Calculated properties

[r2SCAN] defect complex of an oxygen vacancy and an added nitrogen atom near the a-SiO₂/a-InGaZnO₄ heterointerface, in the amorphous InGaZnO₄, 1.3 Å away from interface 1 (remark: one site in one model; one charge is only metastable; the glass itself may hold the carrier; the passivant doesn't stay bonded at the defect; includes a wider rearrangement of the stack; an unsure charge correction; the same calculation in HSE06 missed its lab check): transition level above valence band of amorphous InGaZnO4 (+4/+3) = 1.59 eV
[HSE06] c-indium sesquioxide, vanadium-for-indium substitution, charge +1, spin 1/2, on the In site with 6 O at a mean 2.19 Å, about C2 symmetry, nucleus: O with 1 V at 1.88 Å and 3 In at 2.26 to 2.38 Å, 1.88 Å from the atom with the most spin, mean of 2 alike: net p spin on the atom (in its PAW sphere) = -0.029 electrons
[harmonic transition-state theory on r2SCAN+rVV10//rev-vdW-DF2] CH₃CHCH(ads) → CH₂CHCH(ads) + H(ads) on Al/Cu-terminated η2-CuAl(001) in the b < c < a axis setting (remark: the same calculation in rev-vdW-DF2 missed its lab check on barriers): log10 of the forward rate constant in s⁻¹ (200 °C) = 1.6, log10 of the forward rate constant in s⁻¹ (300 °C) = 3.4, log10 of the forward rate constant in s⁻¹ (400 °C) = 4.8, log10 of the backward rate constant in s⁻¹ (300 °C, per site at unit coverages) = 3.6
[DD-r2SCAN] sphalerite-type cadmium(II) telluride, niobium-for-cadmium substitution, spin-polarized, total moment 1 μB at charge state +2 and 2 μB at charge state +1 (remark: such barriers missed their lab check, and real ones can be far lower): classical capture barrier from the configuration-coordinate curves (electron capture at charge +2) = 1.68 eV, Marcus capture barrier (electron capture at charge +2) = 1.78 eV, classical capture barrier from the configuration-coordinate curves (hole capture at charge +1) = 0.01 eV, Marcus capture barrier (hole capture at charge +1) = 0.01 eV
[ωB97M-V/SMD//B3LYP-D4] second transition state in the aqueous cleavage of the Si-N bond of Si(NH2)2(OH)-N(SiH3)2 (a cluster model of silicon nitride) by HO2⁻ (keeping its O-O bond), 3 further explicit waters, etchant at 1 mol/L, associative path; at this point: H transfer: Si-N Wiberg bond order (bond to the leaving group) = 0.41, intrinsic atomic orbital charge on the central Si = 1.72 e, intrinsic atomic orbital charge on the leaving N = -1.20 e
[r2SCAN on HSE06 geometries] monoclinic hafnium dioxide (space group P2₁/c), barium-for-hafnium substitution complexed with an oxygen-site vacancy, charge -1, spin 1/2, on the O site with 3 Hf at a mean 2.08 Å, about C1 symmetry, nucleus: O with 3 Hf at 2.06 to 2.17 Å, 3.71 Å from the atom with the most spin: quadrupole coupling eQVzz/h of ¹⁷O = 1.60 MHz, net spin on the atom (in its Voronoi cell) = 0.034 electrons
[HSE06-D3(BJ)//r2SCAN+rVV10] CdF₂(111), reaction Cd(OCH3)* + F* + CH3OH(g) → Cd(OCH3)2* + HF(g) at a top Cd atom (originally bonded to 7 F), 1.50 nm² slab cell (remark: not checked against measurements; a state may be metastable): reaction energy of the ligand's uptake = 0.27 eV
[r2SCAN+rVV10] clean GaSb(110) surface, reaction SbH3(g) → SbH2* + H* (dissociative adsorption; SbH2 goes to the Ga atom and H to the Sb atom) at two bonded surface atoms (bare Ga and bare Sb), in-plane supercell area 1.58 nm²: Bader charge of the reacting Ga atom at the transition state = 0.38 e, Bader charge of the reacting H atom at the transition state = -0.29 e
[RPBE at r2SCAN's lattice] zinc blende carborundum, nitrogen-for-carbon substitution complexed with interstitial hydrogen, 3C polytype, charge 0, C2v symmetry, local vibrational mode: the highest of 4: harmonic wavenumber = 1598 cm-1
[HSE06] Si vacancy with added 4 H near the interface of HfO2/SiO2 on Si(001), 3.0 Å below the upper SiO₂/Si(001) interface (interface 1), in the Si (remark: one site in one model; not checked against measurements): binding energy (positive if bound) relative to 4 separate atoms of interstitial H 6.5 Å into the Si (Fermi level at the CBM of Si) = 7.77 eV
[HSE06] hexagonal lanthanum(III) oxide (space group P3̄m1), migration of the platinum interstitial, path: the lowest for long-range travel within one plane, charge +2 (remark: a rival form or path lies close; not checked against measurements): lowest principal value of the saddle's elastic dipole less the ground state's orientation average (positive if it expands the crystal) = -4.0 eV, middle principal value of the saddle's elastic dipole less the ground state's orientation average (positive if it expands the crystal) = -2.6 eV, highest principal value of the saddle's elastic dipole less the ground state's orientation average (positive if it expands the crystal) = 9.8 eV
[HSE06] In on Al's site near the interface of Al2O3 on As-terminated In0.5Ga0.5As(001), depth 5.1 Å into a-Al₂O₃ above interface 1, the upper In₀.₅Ga₀.₅As(001) face with As termination, bonded to 5 O (remark: one site in one model): net spin moment (charge state 0) = 0.00 μB, length of the In atom's shortest bond, to O (charge state 0) = 2.009 Å, intrinsic atomic orbital (IAO) charge of the In atom (charge state 0) = 1.33 e
[RPBE at r2SCAN's lattice] cubic scandium(III) oxide, interstitial hydrogen complexed with interstitial hydrogen, q = 0, point group C1 (remark: the structure may be metastable in r2SCAN): bond length H-H (at the defect) = 0.746 Å
[r2SCAN] a-GaZnO (Ga:Zn = 2:1), O atom (bonded to 3 Ga; 2.34 Å from the defect) at interstitial H (charge +1; as a hydroxyl; nearest metals Zn at 2.4 Å, Zn at 2.5 Å, Ga at 2.6 Å, Zn at 2.7 Å and Ga at 3.0 Å) (remark: such values missed their lab check; a learned potential made the glass; includes a lasting rearrangement of the glass): quadrupole coupling C_Q of ¹⁷O = 6.29 MHz, field-gradient asymmetry η = 0.44
[r2SCAN ΔSCF on r2SCAN+rVV10 geometries] adsorbate-free W (110) facet, C atom (in C2H6Ga; bonded to 3 H and Ga, and to W of the surface) of the adsorbed product of the step GaMe3 → GaMe2* + Me*, adsorption density 0.88 nm⁻² (remark: not checked against measurements; the product may have lower forms): core-level C 1s binding-energy shift (relative to C bonded to 3 H and Ga in gaseous GaMe3, after adding the adsorbate-free surface's work function) = -1.28 eV, initial-state part of the C 1s shift (relative to C bonded to 3 H and Ga in gaseous GaMe3, after adding the adsorbate-free surface's work function) = 1.58 eV, final-state (screening) part of the C 1s shift (relative to C bonded to 3 H and Ga in gaseous GaMe3, after adding the adsorbate-free surface's work function) = -2.86 eV
[r2SCAN] •N≡Ga3 dangling bond with an added F, near the interface of HfO₂ on GaN(0001), 1.2 Å deep in GaN, interface 2, N-face (0001̄) GaN/HfO₂ (remark: one site in one model; the site was built around H, so may be tight; a lower structure may be missing; the passivant doesn't stay bonded at the defect; the defect moves or rebonds away from this site; not checked against measurements): binding energy (positive if bound) relative to a free F atom (charge -1 before and after) = 2.95 eV, binding energy (positive if bound) relative to a free F atom (Fermi level at the VBM of GaN) = 2.75 eV